[r²SCAN+rVV10] hexagonal NbN(10-10)/CaTe(100): minimum atom–atom distance between film and substrate = 2.95 angstrom, interface dipole = 0.869 eV